Simulation summary

PET-OMat-S (machine-learned potential) run on Ta2Ag3W3 in R-3m (remark: doubtful: the cell and its end members may not have kept one structure) finished: energy of mixing from Ta5W3 and Ag5W3 in the Im-3m structure = 145.3 meV/atom